DFT results

| Compound | Symmetry | Case | Theory | Result |
|---|---|---|---|---|
| BaRhAl₆ | #123 | Ga_Al center (next to 5 Al), 1 out of 24 | HSE06 hybrid DFT | density of states N(E) averaged over approximately EF ± 0.4 eV 0.305 states/eV per atom |
| A15 triniobium germanide | #223 | Rh_Ge center, x_Rh = 25% | DFT-LDA | density of states N(E) averaged over approximately EF ± 0.4 eV 0.942 states/eV per atom |
| MnFe₃Si₈ | #123 | As_Si center (site 1 of 4), x_As = 12.5% | DFT (PBEsol) | density of states N(E) averaged over approximately EF ± 0.4 eV 0.433 states/eV per atom; spin polarization near the Fermi level 10.09 %; total magnetic moment per cell 0.385 μB; maximum local spin moment 0.357 μB |
| Y₂Pt₄Ga₃Si | #21 | In_Ga center (4-fold site), 1 out of 9 | r2SCAN meta-GGA | density of states N(E) averaged over approximately EF ± 0.4 eV 0.401 states/eV per atom |
| ZrTi₆Sn₄ | #12 | Al_Sn center (12-fold site), 1 out of 12 | r2SCAN meta-GGA | density of states N(E) averaged over approximately EF ± 0.4 eV 1.014 states/eV per atom |
| Ir₃NiSi₂ | #115 | neutral V_Ir center (site 3 of 3), simulation box of 24 atoms | DFT-LDA | density of states N(E) averaged over approximately EF ± 0.4 eV 0.634 states/eV per atom |
| La₆BiSe₅ | #12 | S_Se center (site 1 of 3), 1 out of 15 | HSE06 hybrid DFT | density of states N(E) averaged over approximately EF ± 0.4 eV 0.440 states/eV per atom |
| La₇Pt₂₈Al₁₉Sn₂ | #2 | intermediate pair | r2SCAN-L | density of states N(E) averaged over approximately EF ± 0.4 eV 0.304 states/eV per atom |